{"formula": "YCoAlSi", "sg": "Cmcm, #63", "xc": "PBEsol", "magnetic moment per atom [Bohr magnetons per atom]": 0.00}
{"formula": "Li2MgZnSb2", "sg": "I-42d, #122", "xc": "rev-vdW-DF2", "magnetic moment per atom [Bohr magnetons per atom]": 0.00}
{"formula": "Cs3SbO4", "sg": "I-43m, #217", "xc": "r2SCAN+rVV10", "magnetic moment per atom [Bohr magnetons per atom]": 0.00}
{"formula": "NaMgBi", "sg": "P4/nmm, #129", "xc": "r2SCAN+rVV10", "magnetic moment per atom [Bohr magnetons per atom]": 0.00}
{"formula": "AgBr3", "sg": "R-3m", "xc": "vdW-DF3-opt2", "magnetic moment per atom [Bohr magnetons per atom]": 0.00}
{"formula": "BiAlWO6", "sg": "P3, #143", "xc": "r2SCAN", "magnetic moment per atom [Bohr magnetons per atom]": 0.00}
{"formula": "CaMg2Pt", "sg": "Pnma", "xc": "PBEsol", "magnetic moment per atom [Bohr magnetons per atom]": 0.00}
{"formula": "La2Au", "sg": "Cmc2_1, #36", "xc": "r2SCAN", "magnetic moment per atom [Bohr magnetons per atom]": 0.00}
{"formula": "La3Ge4Br", "sg": "P-4m2, #115", "xc": "r2SCAN+rVV10", "magnetic moment per atom [Bohr magnetons per atom]": 0.00}
{"formula": "orthorhombic silicon diphosphide", "sg": "Pnma, #62", "xc": "r2SCAN+rVV10", "magnetic moment per atom [Bohr magnetons per atom]": 0.00}
{"formula": "Li2(BF4)F", "sg": "C2/m, #12", "xc": "r2SCAN", "magnetic moment per atom [Bohr magnetons per atom]": 0.00}
{"formula": "CsAgCl2", "sg": "Cmcm, #63", "xc": "HSE06+D3", "magnetic moment per atom [Bohr magnetons per atom]": 0.00}
{"formula": "Zr2Nb2MoAl", "sg": "Amm2, #38", "xc": "r2SCAN", "magnetic moment per atom [Bohr magnetons per atom]": 0.00}
{"formula": "CaPbTi2O6", "sg": "Amm2, #38", "xc": "r2SCAN+rVV10", "magnetic moment per atom [Bohr magnetons per atom]": 0.00}
{"formula": "Lu3Sc2Ga3O12", "sg": "Ia-3d", "xc": "r2SCAN", "magnetic moment per atom [Bohr magnetons per atom]": 0.00}
{"formula": "Na2Si2Se5", "sg": "Cmcm, #63", "xc": "r2SCAN+rVV10", "magnetic moment per atom [Bohr magnetons per atom]": 0.00}
{"formula": "ZrNb", "sg": "Pm-3m, #221", "xc": "r2SCAN", "magnetic moment per atom [Bohr magnetons per atom]": 0.00}
{"formula": "ZnSb2O3Cl2", "sg": "Pnma, #62", "xc": "optB86b-vdW", "magnetic moment per atom [Bohr magnetons per atom]": 0.00}
{"formula": "Pb2SnClF5", "sg": "Cm, #8", "xc": "r2SCAN+rVV10", "magnetic moment per atom [Bohr magnetons per atom]": 0.00}
{"formula": "Li2BeO2", "sg": "Pbcn, #60", "xc": "r2SCAN", "magnetic moment per atom [Bohr magnetons per atom]": 0.00}
{"formula": "TaTe4 (tantalum tetratelluride)", "sg": "P4/mcc, #124", "xc": "r2SCAN+rVV10", "magnetic moment per atom [Bohr magnetons per atom]": 0.00}
{"formula": "Li3InBr6", "sg": "C2/m", "xc": "r2SCAN+rVV10", "magnetic moment per atom [Bohr magnetons per atom]": 0.00}
{"formula": "CuAl", "sg": "Pm-3m", "xc": "PBEsol", "magnetic moment per atom [Bohr magnetons per atom]": 0.00}
{"formula": "Sr2Pr5Pt7", "sg": "Cmcm, #63", "xc": "r2SCAN+rVV10", "remark": "4f moments left out", "magnetic moment per atom [Bohr magnetons per atom]": 0.00}
{"formula": "RbLiSiF6", "sg": "P3m1, #156", "xc": "r2SCAN", "magnetic moment per atom [Bohr magnetons per atom]": 0.00}
{"formula": "SnBiPo", "sg": "P4/nmm, #129", "xc": "r2SCAN", "magnetic moment per atom [Bohr magnetons per atom]": 0.00}
{"formula": "Tl3TmU5O18", "sg": "P-1", "xc": "r2SCAN", "remark": "4f moments left out", "magnetic moment per atom [Bohr magnetons per atom]": 0.00}
{"formula": "C14 Laves phase ScTc2", "xc": "r2SCAN", "magnetic moment per atom [Bohr magnetons per atom]": 0.00}
{"formula": "monoclinic sodium hexachlorozirconate", "xc": "r2SCAN+rVV10", "magnetic moment per atom [Bohr magnetons per atom]": 0.00}
{"formula": "NaCa(BF4)3", "sg": "P312", "xc": "r2SCAN+rVV10", "magnetic moment per atom [Bohr magnetons per atom]": 0.00}
{"formula": "Ti6PdAl", "sg": "Pm-3, #200", "xc": "r2SCAN+rVV10", "remark": "the magnetic order is undecided", "magnetic moment per atom [Bohr magnetons per atom]": 0.30}
{"formula": "SnClF (tin(II) chloride fluoride)", "sg": "P2_12_12_1, #19", "xc": "r2SCAN+rVV10", "magnetic moment per atom [Bohr magnetons per atom]": 0.00}